DFT-LDA gives the (010) surface of SnGeSb2Te5 [Cm] (6.2 Å film) an ionisation energy of 4.7 eV.

HSE06@PBE gives the (11-20) surface of HCdOCl [P63mc] (9.1 Å film) an ionisation energy of 8.2 eV.

DFT (PBEsol) gives the (11-20) surface of Cd3SSe2 [P-3m1] (3.9 Å film) an ionisation energy of 5.2 eV.

DFT-LDA predicts that a (101)-oriented TlSe surface [#140] (film thickness 7.8 Å) (remark: doubtful: the cells may differ in a second way, such as a distortion that only some of them made, so their differences needn't come from the stated change) has an ionisation energy of 5.0 eV.

PBEsol+D3 gives a (11-20)-oriented Cd2MgSeTe2 surface [#156] (film thickness 6.7 Å) an ionisation energy of 5.5 eV.

r2SCAN meta-GGA gives a sheet of Hf3Se4STe an ionisation energy of 5.7 eV.

LAK gives the (11-20) surface of ScGaN2 [P3m1] (5.0 Å film) an ionisation energy of 4.6 eV.

PBE+D3 predicts that a two-dimensional crystal of InSbSTe2 [#160] (number of layers: 3) (remark: doubtful) has an ionisation energy of 5.1 eV.